First-principles data

BEEF-vdW on rescaled rev-vdW-DF2 geometries predicts that one Ga atom filling a single Mo vacancy 4.1 Å beneath the Si-terminated (110) facet of Mo3Si (remark: the same calculation in rev-vdW-DF2 missed its lab check on pure metals) has a substitutional incorporation energy (Ga source: gaseous GaH3 minus 3/2 H2, Mo sink: crystalline Mo) of 0.16 eV. RPBE on rescaled rev-vdW-DF2 geometries predicts that Br substituting for one Rh atom at a depth of 5.2 Å in Rh(110) (remark: the same calculation in rev-vdW-DF2 missed its lab check on pure metals) has an incorporation energy of Br in place of Rh (Br supplied by gaseous HBr minus ½ H2, displaced atom going to crystalline Rh) of 3.55 eV. RPBE on rescaled rev-vdW-DF2 geometries predicts that one S dopant at a first-layer Ta lattice site of the Ta(110) slab (S relaxes off the site) (remark: the same calculation in rev-vdW-DF2 missed its lab check on pure metals) has a formation energy of substitutional S on the Ta site relative to H2S(g) − H2(g) and Ta(s) of -1.66 eV and a segregation energy relative to the equivalent site 4.6 Å below the surface (negative if this site is favored) of -2.34 eV. r²SCAN+rVV10 on rescaled rev-vdW-DF2 geometries gives substitutional Ru on one Si site 0.6 Å below the Si-terminated C54-TiSi2(111) surface (axes a < b < c, Ru relaxes off the site) (remark: the same calculation in rev-vdW-DF2 missed its lab check on pure metals; the clean surface is partly reconstructed; metastable, as a structure with a displaced host atom lies lower) an E_sub (Ru replacing Si, solid Ru and Si as references) of 0.98 eV and a segregation energy relative to the equivalent site 4.4 Å below the surface (negative if this site is favored) of -0.06 eV. RPBE on rescaled rev-vdW-DF2 geometries predicts that substitutional Ga at the Mo site 4.6 Å below the Si-terminated (10-11) surface of hexagonal MoSi2 (remark: the same calculation in rev-vdW-DF2 missed its lab check on pure metals) has a substitutional incorporation energy (Ga source: gaseous GaH3 minus 3/2 H2, Mo sink: crystalline Mo) of 2.68 eV. r²SCAN+rVV10 on rescaled rev-vdW-DF2 geometries predicts that Al in place of one Ir atom 2.2 Å below the stepped Ir(211) surface (remark: the same calculation in rev-vdW-DF2 missed its lab check on pure metals) has an E_sub (Al replacing Ir, solid Al and Ir as references) of -2.04 eV and a segregation energy relative to the equivalent site 4.6 Å below the surface (negative if this site is favored) of -0.61 eV. r²SCAN gives Ta-site Ru in amorphous Ta75Si25 (mean over sites) (remark: not checked against measurements; a learned potential made the glass) a ΔE_sub, reference: bulk Ru, bulk Ta of -0.75 eV. BEEF-vdW on rescaled rev-vdW-DF2 geometries gives Ni substituting for one Si atom in the outermost atomic layer of Si-terminated IrSi(011) (axes b < a < c) (remark: the same calculation in rev-vdW-DF2 missed its lab check on pure metals) an energy change on replacing one Si with Ni (solid Si and ferromagnetic solid Ni reservoirs) of 1.97 eV and a segregation energy relative to the equivalent site 4.5 Å below the surface (negative if this site is favored) of -0.65 eV. BEEF-vdW on rescaled rev-vdW-DF2 geometries gives substitutional Cu at a lattice site 1.9 Å below the ferromagnetic Co(0001) surface (remark: the same calculation in rev-vdW-DF2 missed its lab check on pure metals) an incorporation energy of Cu in place of Co with respect to crystalline Cu and ferromagnetic crystalline Co of 0.57 eV and a segregation energy relative to the equivalent site 4.0 Å below the surface (negative if this site is favored) of 0.10 eV. RPBE on rescaled rev-vdW-DF2 geometries gives substitutional As on one Si site 0.4 Å below the Si-terminated TaSi2(10-12) surface (remark: the same calculation in rev-vdW-DF2 missed its lab check on pure metals) a substitutional incorporation energy (As source: gaseous AsH3 minus 3/2 H2, Si sink: crystalline Si) of -1.13 eV and a segregation energy relative to the equivalent site 4.2 Å below the surface (negative if this site is favored) of -1.33 eV. RPBE on rescaled rev-vdW-DF2 geometries gives Hf substituting for one Pd atom at a depth of 1.9 Å in Pd(100) (remark: the same calculation in rev-vdW-DF2 missed its lab check on pure metals) an E_sub (Hf replacing Pd, solid Hf and Pd as references) of -4.27 eV and a segregation energy relative to the equivalent site 3.9 Å below the surface (negative if this site is favored) of -0.24 eV. rev-vdW-DF2 gives Ni in place of one Pt atom 2.3 Å below the Pt(111) surface (remark: this method missed its lab check on pure metals; magnetic, but relaxed without spin) an energy change on replacing one Pt with Ni (solid Pt and ferromagnetic solid Ni reservoirs) of -0.22 eV. BEEF-vdW on rescaled rev-vdW-DF2 geometries gives Al in place of one N atom 4.8 Å below the N-terminated ε-TaN(10-11) surface (remark: the same calculation in rev-vdW-DF2 missed its lab check on pure metals) a substitution energy (Al taken from solid Al, N returned to gaseous NH3 minus 3/2 H2) of 7.74 eV. r²SCAN+rVV10 on rescaled rev-vdW-DF2 geometries predicts that Mo_Co in CoAl(110) (Al/Co-terminated, site depth 2.1 Å) (remark: the same calculation in rev-vdW-DF2 missed its lab check on pure metals; the slab may have a lower magnetic state) has an incorporation energy of Mo in place of Co with respect to crystalline Mo and ferromagnetic crystalline Co of 1.76 eV and a segregation energy relative to the equivalent site 4.1 Å below the surface (negative if this site is favored) of -0.77 eV. BEEF-vdW on rescaled rev-vdW-DF2 geometries predicts that Br in place of one Mo atom 4.0 Å below the stepped Mo(321) surface (remark: the same calculation in rev-vdW-DF2 missed its lab check on pure metals) has an incorporation energy of Br in place of Mo (Br supplied by gaseous HBr minus ½ H2, displaced atom going to crystalline Mo) of 3.89 eV. rev-vdW-DF2 predicts that one Br dopant at a first-layer Ru lattice site of the Ru(10-10) slab (Br relaxes off the site) (remark: this method missed its lab check on pure metals; metastable, as the impurity lies lower away from the site) has an incorporation energy of Br in place of Ru (Br supplied by gaseous HBr minus ½ H2, displaced atom going to crystalline Ru) of -0.88 eV and a segregation energy relative to the equivalent site 4.6 Å below the surface (negative if this site is favored) of -5.13 eV.